Computed values

According to PBEsol on HSE06 geometries, P on C's site next to a vacancy of C in 4H-SiC (space group P63mc) (4H polytype, charge 0, spin 1/2, on the hexagonal site of C and the quasi-cubic site of C, about Cs symmetry, nucleus: C with 4 Si at 1.86 to 1.90 Å, 1.9 Å from the atom with the most spin, mean of 2 alike) (remark: this charge is never the stable one) has a carbon-13 contact hyperfine coupling of 4.77 MHz, a dipolar ¹³C hyperfine coupling constant T (A∥ = a_iso + 2T) of 1.62 MHz and a spin density integrated over the atom's Voronoi cell of 0.016 electrons.